formula & space group & method & remark & highest phonon wavenumber at q = 0 (without LO–TO splitting) [cm^-1] \\
\hline
rhombohedral Ga$_{4}$AlN$_{2}$As$_{3}$ & R3m & DFT-r2SCAN & without LO-TO splitting & 691 \\